Compound  Space group  System  Method  Nearest-neighbour F–Se distance, charge state -1 [Å]
2H-tungsten diselenide  P6_3/mmc  F_i defect  DD-RSH-CAM  2.55